With r2SCAN+rVV10, we obtain for antimony ad-atom on a free-standing GaSe sheet one layer thick (remark: not checked against measurements) a formation energy when neutral (from solid Sb) of 2.59 eV.
With r2SCAN+rVV10, we obtain for the reaction OH* → O* + H* (ligand's decomposition on a metal; following H2O → OH* + H) on clean Al(111) (1.10 nm² cell) a O-H distance at the transition state (a bond that the reaction breaks) of 1.41 Å and a lower bound on the transition state's imaginary frequency of 1381 cm-1.
With harmonic transition-state theory on RPBE//rev-vdW-DF2, we obtain for the reaction Ru(Me-amd)(CO)2* → Ru(Me-amd)(CO)* + CO* on Ru(0001) (Me-amd: N,N'-dimethylacetamidinate) (remark: a ligand is bound by another atom than usual) a log10 of the forward rate constant in s⁻¹ (200 °C) of 9.9, a log10 of the forward rate constant in s⁻¹ (300 °C) of 10.5 and a log10 of the forward rate constant in s⁻¹ (400 °C) of 10.9.
With rev-vdW-DF2, we obtain for an ordered monolayer of the sulfonic acid C4H10O3S (R-SO3H → RSO3* + H*, R = butyl, H* on a surface anion) on pristine (10-10) face of AlN (4.32 molecules per nm², 2 per cell) (remark: this kind of calculation missed its lab check) a monolayer thickness (from the uncoated surface's top atom to the molecules', not counting H) of 7.2 Å.
With r2SCAN on HSE06 geometries, we obtain for a silicon–vacancy defect pair (Si(B)–V(B)) in h-BN (at the measured lattice, charge -3, spin 1/2, about C1 symmetry, nucleus: B with 4 N at 1.54 to 1.57 Å, 2.94 Å from the atom with the most spin) (remark: in a test radical the isotropic part was over 25% off the all-electron value) an isotropic ¹¹B hyperfine coupling a of 27.2 MHz and an axial ¹¹B hyperfine coupling b (A∥ = a + 2b) of 3.20 MHz.
Calculations on the removal of one surface atom as NO(g) on initially bare ZrN(100), after adsorbing 4.8 O per nm² (0.84 nm² cell) with r2SCAN+rVV10 (remark: not checked against measurements; a rebuilt layer, which a real surface needn't reach; an upper bound) yield a removal energy (at the easiest site found, with any ligands taken from the surface) of 11.05 eV.
With r²SCAN, we obtain for Si3Ge (P-4m2) with Te on 1.04% of the Si sites (3.8×10²⁰ cm⁻³) (ordered alloy, periodic array of neutral dopants, site beside 2 Si and 2 Ge, at the undoped r2SCAN lattice, site symmetry mm2, no spin-orbit coupling) (remark: the same calculation in HSE06 missed its lab check; another form is close in energy, and other methods may prefer it) an optical effective mass along c (undoped host with as many electrons in rigid bands) of 0.426 m_e and an optical effective mass perpendicular to c (undoped host with as many electrons in rigid bands) of 0.453 m_e.
With rev-vdW-DF2, we obtain for a single Ti adatom on bare C54-TiSi2(001) (remark: the same calculation in r2SCAN+rVV10 missed its lab check on barriers; the adatom is only metastable, as it can enter the surface; the adatom is metastable, as it's lower once it enters or rearranges the surface; it may sink or react before it hops; probably depends on the cell's size; the thin slab distorts; the surface is metastable, as it has a lower form) a hopping diffusion barrier in the easiest direction of 0.357 eV.
Calculations on the band of the O-H stretch of hydrogen-bonded OH bonded to Si (one mode per cell) at the reacting site before the step O-H* + O-Hf(OMe)3* → (O)2Hf(OMe)2* + MeOH (earlier: Hf(OMe)4 monomer binds at O-H and loses OMe as MeOH) on amorphous SiO2 with 4.1 OH/nm² (1.5 nm² cell) with GGA-PBEsol (remark: not checked against measurements; one small patch, and a learned potential made the glass) yield an infrared intensity (per cell, field normal to the surface) of 2.6 km/mol.
Calculations on a vacancy of Si next to interstitial H in β-Si3N4 [P63/m] (net spin 0 μB at charge -1 and 1 μB at charge -2, in a metastable form at charge -2) with DD-r2SCAN (remark: a lower electronic state was found; one charge is never the lowest (negative U); one vibration describes it poorly; such barriers missed their lab check, and real ones can be far lower) yield a classical capture barrier from the configuration-coordinate curves (hole capture at charge -2) of 0.09 eV and a Marcus capture barrier (hole capture at charge -2) of 0.00 eV.
Calculations on the gas-phase dissociative ionization e⁻ + Si(NMe2)(OH) → Si(OH) + NMe2⁺ (rearranged) + 2 e⁻ with CCSD(T)//ωB97X-D3(BJ) (remark: not checked against measurements) yield a thermochemical threshold energy at 0 K of 9.79 eV.
With LAK on r2SCAN geometries, we obtain for an O atom (neighbours In at 2.08 Å (which has 5 O), In at 2.14 Å (5 O), In at 2.17 Å (5 O); 3.99 Å from the defect) at interstitial H (charge -1; as H on metal; nearest metals In at 1.9 Å, In at 2.0 Å, Zn at 2.7 Å, In at 2.9 Å and In at 3.5 Å) in amorphous In-Zn-O with In:Zn = 5:1 (remark: such values missed their lab check; a learned potential made the glass; usually not the lowest form at this charge; includes a lasting rearrangement of the glass) a quadrupole coupling C_Q of ¹⁷O of 5.48 MHz and a field-gradient asymmetry η of 0.49.
With r²SCAN, we obtain for an O vacancy near the amorphous SiO2/β-Ga2O3(010) interface (2.4 Å into the β-Ga2O3 from interface 1, at a site bonded to 4 Ga) (remark: one site in one model; the same calculation in HSE06 missed its lab check) a transition level above valence band of β-Ga2O3 (+2/0) of 2.42 eV.
With rev-vdW-DF2, we obtain for Si2H6 on the Si-terminated (110) surface of Mo3Si precovered with 14.8 F/nm² (1.35 nm² cell) (remark: this method missed its lab check on clean surfaces; the surface itself rearranges; the layer rearranges into a lower form than its reference; it may split as it lands; an adsorbate has partly split; may include a further rebuilding of the surface; it binds differently on the clean surface) a change in adsorption energy from the clean surface (positive if weaker) of 1.42 eV.
Calculations on a shorted capacitor of polar (Pca21) Hf0.5Zr0.5O2 (001) between Nb(001) electrodes (8 cation planes thick, ordered alloy, bcc Nb strained to fit the film, abrupt single-domain model, polarization counted from cubic fluorite, at the interface that the polarization points toward) with r2SCAN+rVV10 (remark: not checked against measurements) yield an areal density of contacts from the film's O to the electrode's Nb of 15.1 per nm², a shortest length of contacts from the film's O to the electrode's Nb of 2.08 Å, a mean length of contacts from the film's O to the electrode's Nb of 2.24 Å, an areal density of contacts from the film's Hf to the electrode's Nb of 13.3 per nm², a shortest length of contacts from the film's Hf to the electrode's Nb of 2.82 Å and a mean length of contacts from the film's Hf to the electrode's Nb of 3.37 Å.
Calculations on the [011] step on the (100) surface of Co [Fm-3m] (unreconstructed, one layer high, from the vicinal (11 -1 1) surface with terraces 13.5 Å wide) with LDA on rescaled PBEsol geometries (remark: the same calculation in r2SCAN+rVV10 missed its lab check) yield a step formation energy per period of 214 meV and a step formation energy per length of 88.2 meV/Å.
Calculations on hydrogen interstitial (H_i) in amorphous In-Ga oxide with In:Ga = 1:2 (180-atom sample no. 2) with HSE06 + transition-state theory with r2SCAN prefactors (remark: a learned potential made the glass; the activation energy is too high, to judge by measurements) yield a log10 of the defect's diffusivity in cm²/s (charge +1, at 100 °C) of -16.8, a log10 of the defect's diffusivity in cm²/s (charge +1, at 200 °C) of -13.6, a log10 of the defect's diffusivity in cm²/s (charge +1, at 300 °C) of -11.6 and a log10 of the defect's diffusivity in cm²/s (charge +1, at 400 °C) of -10.2.
Calculations on C on Al's site next to Zn on Al's site in α-Al2O3 [R-3c] (in its lowest form at each charge) with r²SCAN (remark: not checked against measurements) yield a transition level above valence band (0/-1) of 4.27 eV, a pressure coefficient of the transition level's height above the valence band (0/-1) of -8 meV/GPa and a pressure coefficient of the transition level's depth below the conduction band (0/-1) of 58 meV/GPa.
With ωB97M-V//r2SCAN+rVV10, we obtain for the reaction GaCl3(N2H4)2* + 3 H* (on O) → Ga vacancy holding 3 H + GaCl3(N2H4)2(g) at a top Ga atom (originally bonded to 3 O) on bare β-Ga2O3(010) (1.37 nm² cell) (remark: not checked against measurements; a state may be metastable; the surface is metastable, as it has a lower form) a desorption energy of the etch product of 4.19 eV.
Calculations on the band of the symmetric Mo-F stretch of F bonded to three Mo (one mode per cell) at the reacting site before the step WF5* → WF4* + F* (earlier: WF6 dissociates at its bond to F) on clean Mo(110) (1.1 nm² cell) with r2SCAN+rVV10 (remark: such values missed their lab check in r2SCAN+rVV10) yield a harmonic wavenumber of 412 cm-1.
Calculations on the reaction HCl(g) → HCl(surface, split or whole) on reconstructed hydroxylated tetragonal SrTiO3(001), SrO-terminated, with OH bridging two Sr and lattice OH, after adsorbing 5.0 HCl per nm² (1.21 nm² cell) with rev-vdW-DF2//r2SCAN+rVV10 (remark: not checked against measurements; a rebuilt layer, which a real surface needn't reach) yield a mean reaction energy (from zero up to this coverage) of -1.62 eV and a mean reaction energy (from 3.3 per nm² up to this coverage) of -1.36 eV.
Calculations on hydrolysis of the In–As bond in the InAs cluster model In(OH)2(H2O)-AsH2 by H2O in aqueous solution (no further explicit waters, etchant at 1 mol/L, hydrolysis) with r2SCAN-D4/SMD//B3LYP-D4 (remark: this method missed its lab check; the metal has fewer neighbors than in many solids, so may react far more easily than its film; the metal may hold too few waters; ωB97M-V's barriers on metals are below measured ones) yield a Gibbs energy barrier at 25 °C (largest rise from the reactants or any minimum reached first) of 98.5 kJ/mol and a log10 of the Eyring rate per bond in s⁻¹ (25 °C, in pure water) of -4.5.
With r²SCAN, we obtain for an O vacancy with added NH near the interface of SiO2 on the polar faces of 4H-SiC (0.9 Å into the amorphous SiO2 from interface 1, the Si face, (0001), of 4H-SiC against SiO2) (remark: one site in one model; not checked against measurements) a passivation reaction energy (negative if exothermic) exchanging atoms with N2 molecules and H2 molecules (Fermi level at mid-gap of 4H-SiC) of -2.70 eV and a passivation reaction energy (negative if exothermic) from NH3, releasing H2 (Fermi level at mid-gap of 4H-SiC) of -1.71 eV.
Calculations on gaseous CoCl(tmeda) (name: chloro(tetramethylethylenediamine)cobalt) with binary-encounter-Bethe (BEB) theory on G0W0 levels//ωB97X-D3(BJ) (remark: not checked against measurements) yield a total electron-impact ionization cross section at 8 eV of 0.545 Å², a total electron-impact ionization cross section at 10 eV of 1.43 Å², a total electron-impact ionization cross section at 12 eV of 2.98 Å², a total electron-impact ionization cross section at 15 eV of 5.73 Å², a total electron-impact ionization cross section at 20 eV of 11.8 Å² and a total electron-impact ionization cross section at 30 eV of 21.1 Å².